DFT results

| Crystal | System | Functional | Remark | Result |
|---|---|---|---|---|
| CH<sub>3</sub>C(C)C(C)CH<sub>2</sub>* dissociation to CH<sub>2</sub>C(C)C(C)CH<sub>2</sub>* + H* at the (10-15) surface of ruthenium | - | r²SCAN+rVV10//rev-vdW-DF2 | the same calculation in rev-vdW-DF2 missed its lab check | energy barrier for the surface reaction from the adsorbed initial state 0.79 eV |
| reaction Mo(PhEt)2* → Mo(PhEt)* + PhEt* on Mo(321) | PhEt: ethylbenzene | optB88-vdW//rev-vdW-DF2 | the same calculation in rev-vdW-DF2 missed its lab check; the barrier may be too low, as DFT didn't follow the whole path | energy barrier for the surface reaction from the adsorbed initial state 0.26 eV; transition-state level on the energy profile, with the gas-phase reactant as zero -5.27 eV |